DFT results

The band of the antisymmetric C-H stretch of CH3 bonded to C (2 modes per cell) at the reacting site after the step EtSH → SEt* + H* (EtSH dissociates at a bond to H) on bare Ru(0001) (1.0 nm² cell) was studied in DFT-PBEsol (remark: such values missed their lab check in r2SCAN+rVV10; the product may have lower forms), where its intensity-weighted band center in the harmonic approximation equals 3026 cm⁻¹. Within DFT-r2SCAN, the C_Al–Zr_Al pair in α-alumina (charge +2, C3 symmetry, local vibrational mode: the highest of 2, 2-fold degenerate) (remark: its lab check passed, but had no case like this) is found to have a wave number within the harmonic approximation of 1403 cm⁻¹, a harmonic vibrational wavenumber (fewer displacements, as in the comparison of functionals) of 1405 cm⁻¹ and an ω_harm (¹²C → ¹³C at the defect's C) of 1362 cm⁻¹. Within DFT-r2SCAN, the H_i–N_i pair in monoclinic hafnium oxide (charge 0, C1 symmetry, local vibrational mode: the 4th highest of 4, mainly a stretch of O-N) (remark: its lab check passed, but had no case like this) is found to have a wave number within the harmonic approximation of 902 cm⁻¹, a harmonic vibrational frequency with the defect's ¹⁴N replaced by ¹⁵N of 887 cm⁻¹ and a harmonic LVM frequency with one ¹⁶O located 1.48 Å from the defect N replaced by ¹⁸O of 878 cm⁻¹. Within DFT-PBEsol, the band of the skeletal bend at CH bonded to two C and Hf (the lower in wavenumber of 2 such; 2 modes per cell) at the reacting site before the step O-Hf(C5H5)(NMe2)2* → O-HfH(C5H5)(NMe2)* + MeN=CH2 (earlier: HfCp(NMe2)3 binds at O-H and loses NMe2 as HNMe2) on α-cristobalite SiO2(101) surface with 4.9 single silanol groups per nm² (1.6 nm² per periodic cell) (remark: such values missed their lab check in r2SCAN+rVV10) is found to have an intensity-weighted band center in the harmonic approximation of 613 cm⁻¹.